Calculated properties

Fe(BF4)F in C2/c, (100) surface, ending in F over F and FeBF, from the bulk band edges by r2SCAN+U => ionization potential 6.82 eV
CuGaSeS in Cc, (11-1) surface, ending in Cu over S, from the bulk band edges by r²SCAN => ionization potential 5.19 eV
Sr$_2$Ca$_2$P$_2$O in I4/mmm, (101) surface, top layer Sr, then P, from the bulk band edges by HSE06 => ionization potential 2.89 eV
GaAlTe$_3$ in Cc, (010) surface, top layer AlTe$_2$, then Te, from the bulk band edges by HSE06 => ionization potential 5.31 eV
KMnAs in P4/nmm, (001) surface, top layer K, then As, from the bulk band edges by r2SCAN+rVV10 (remark: The ionisation energy lies outside the usual range, so it may be wrong) => ionization potential 1.63 eV
olivine-type Mg$_2$SiS$_4$ in Pnma, (121) surface, top layer S, then 2 S, from the bulk band edges by r²SCAN => ionization potential 6.84 eV
NaLiCO$_3$ in P1, (011) surface, top layer Na, then Na and O, from the bulk band edges by HSE06 => ionization potential 5.87 eV
Cd2TeS in I-42d, (110) surface, ending in Cd over TeS, from the bulk band edges by HSE06 => ionization potential 6.03 eV